First-principles data

C-substituted cubic BN (F-43m) ([C] = 5.3×10²¹ cm⁻³, 6.25% of N sites), periodic charge-neutral doping, pristine r2SCAN lattice constants, SOC not included by TASK on r2SCAN geometries (remark: not checked against measurements) → free-hole count per dopant 1
monoclinic hafnium(IV) oxide, nearest-neighbor H_{i}–Sr_{Hf} pair, charge-state-specific ground-state geometry by DFT-HSE06 (remark: the pair may not be bound; it may have changed its form; not checked against measurements) → ε(-1/-3) − E_VBM at -2% biaxial (001) strain 4.407 eV
the gas-phase ligand exchange WO2Cl2 + Al(C2H5)3 → WO2(C2H5)Cl + Al(C2H5)2Cl by ωB97M-V//ωB97X-D3(BJ) (remark: not checked against measurements) → heat of reaction ΔH at 298 K -68.6 kJ mol⁻¹, reaction free energy ΔG at 100 °C and 1 bar -73.2 kJ mol⁻¹, reaction free energy ΔG at 200 °C and 1 bar -74.7 kJ mol⁻¹, reaction free energy ΔG at 300 °C and 1 bar -76.1 kJ mol⁻¹, reaction free energy ΔG at 400 °C and 1 bar -77.6 kJ mol⁻¹
wurtzite aluminium nitride, vanadium-on-Al substitution, spin magnetic moments of 2 and 3 μB in charge states 0 and -1, respectively by DFT-r2SCAN (remark: this method missed its lab check) → E(0/1−) - E_VBM 4.19 eV, E_CBM - E(0/1−) 0.72 eV
β-Si3N4(0001) functionalized with NH2 at 6.0/nm² and NH at 6.0/nm², band of the wag of CH2 bonded to two C (one mode per cell) at the reacting site after the step N-H* + Si(nPr)(OMe)3 → N-Si(nPr)(OMe)2* + MeOH, A_cell = 1.5 nm² by DFT-PBEsol (remark: such values missed their lab check in r2SCAN+rVV10; the product may have lower forms) → ω_harm 1300 cm⁻¹
vapor-phase ligand metathesis of SnCl4 with Ga(CH3)3 giving Sn(CH3)Cl3 and Ga(CH3)2Cl by PW6B95-D3(BJ)//ωB97X-D3(BJ) (remark: not checked against measurements) → heat of reaction ΔH at 298 K -84.1 kJ mol⁻¹
vacuum-separated HfO2 (101) slab containing 6 cation planes and constructed from the tetragonal structure (space group P42/nmc), a × b × c = 3.6 × 3.6 × 5.2 Å for indexing, 2 H2O on each face, 2 Y_Hf and 1 V_O in a 45 Å² surface cell, dopants in the central cation layers by r2SCAN+rVV10 (remark: not checked against measurements; the doped film is only metastable; sensitive to the arrangement of H; the k-mesh can miss a band edge) → surface ionization energy, face with the higher undoped-film vacuum level 6.94 eV, vacuum level minus VBM at the face whose vacuum level was lower before doping 5.97 eV, EA, face with the higher undoped vacuum level 3.07 eV, electron affinity of the surface that had the lower vacuum level before doping 2.10 eV, calculated electronic band gap (counting any surface states) 3.87 eV
cubic ruthenium monosilicide in Pm-3m, interstitial Mn (Mn_{i}) diffusion by optB86b-vdW on r2SCAN geometries (remark: not checked against measurements) → migration barrier in all three dimensions 0.17 eV, solution energy at the highest saddle point, relative to bulk Mn 5.88 eV, ΔE (true interstitial − most stable form, on a host atom's site) 0.00 eV, migration barrier for purely interstitial diffusion, without occupying a host lattice site 0.17 eV
tetragonal (P42/nmc) ZrO2 with Ce on 12.5% of the cation sites, clamped to the polar phase's (111) plane at 0% biaxial strain, in its own lowest orientation, one quasi-random Zr28Ce4O64 cell by HSE06 on r2SCAN+rVV10 geometries (remark: the same calculation in r2SCAN+rVV10 missed its lab check) → relative energy (polar Pca2_1 film = 0) 16.3 meV per formula unit
vapor-phase ligand metathesis of IrCl(CO)3 with SiH2Cl2 giving IrH(CO)3 and SiHCl3 by transition-state theory with Eckart tunneling on r2SCAN-D4//ωB97X-D3(BJ) (remark: not checked against measurements) → log10(k∞/cm³ molecule⁻¹ s⁻¹) at 100 °C -19.3, log10(k∞/cm³ molecule⁻¹ s⁻¹) at 200 °C -18.5, log10(k∞/cm³ molecule⁻¹ s⁻¹) at 300 °C -17.9, log10(k∞/cm³ molecule⁻¹ s⁻¹) at 400 °C -17.5
HfO2/SiO2 on s-Si0.5Ge0.5(001) (pseudomorphic to Si), Si atom (bonded to 1 F at 1.61 Å, 2 Si at 2.37 to 2.44 Å and 1 Ge at 2.41 Å; bonded to the added F; 0.5 Å into the Si0.5Ge0.5 from the Si0.5Ge0.5/SiO2 interface at the channel's upper face) at a Si dangling bond (backed by two Si and one Ge) with added F (charge 0; 0.2 Å into the amorphous SiO2 from the Si0.5Ge0.5/SiO2 interface at the channel's upper face) in a stack by r2SCAN ΔSCF on HSE06 geometries (remark: atoms' shifts narrowly missed their lab check; one small model of the interface; the alloy is an ordered stand-in; the frozen core made Si's shifts 12% too large in test molecules) → Si 2p BE shift vs. the same atom without the defect 0.99 eV
cubic boron nitride in F-43m, nearest-neighbor Mg_{B}–C_{N} pair, charge +1, spin 1/2, about C1 symmetry, nucleus: B with 4 N at 1.52 to 1.58 Å, 1.52 Å from the atom with the most spin by DD-PBE0 on HSE06 geometries (remark: probably depends on the cell's size) → isotropic hyperfine parameter a for ¹¹B -15.2 MHz, dipolar hyperfine coupling T of ¹¹B (A∥ = a_iso + 2T) 1.25 MHz, CQ(¹¹B) 0.37 MHz, spin density integrated over the atom's Voronoi cell -0.006 electrons
Sc2O3 (amorphous), one He atom by PBE0-D3(BJ) on r2SCAN+rVV10 geometries (remark: not checked against measurements; a learned potential made the glass; in some cells a lower path may be missing) → activation energy for permeation, from the gas phase to the top of the easiest path through the glass (median of 5 cells) 1.67 eV, median diffusion barrier over 5 cells (highest point on the lowest-barrier path through the glass, relative to the lowest-energy site) 1.10 eV
pristine (111) facet of Ni, ordered monolayer of the phosphonic acid C10H6F17O3P (R-PO(OH)2 → RPO3H* + ½ H2, R = 1H,1H,2H,2H-perfluorodecyl), 1-molecule cell, 2.75 molecules/nm² by rev-vdW-DF2 (remark: this kind of calculation missed its lab check) → ML thickness (top atom of uncoated substrate to top atom of film, leaving out H) 13.2 angstrom
Al(CH3)3F adsorbed on Al-terminated Al3Ta(110) precovered with 8.6 C per nm², lateral cell area: 1.4 nm² by RPBE//rev-vdW-DF2 (remark: the same calculation in rev-vdW-DF2 missed its lab check on clean surfaces; the surface itself rearranges; the layer rearranges into a lower form than its reference; the layer has a lower arrangement that the search missed; may include a further rebuilding of the surface) → ΔE_form (ref. Al(s), CH4(g), HF(g), H2(g)) -0.73 eV
CuAl2 in I4/mcm, C16 structure, in tension along [100], other stresses relaxed by DFT-r2SCAN → true axial stress σt under 9.4% tensile strain 11.4 GPa, true axial stress σt under 10% tensile strain 11.7 GPa, true axial stress σt under 11.2% tensile strain 11.9 GPa, true axial stress σt under 11.9% tensile strain 11.8 GPa, true axial stress σt under 12.5% tensile strain 11.1 GPa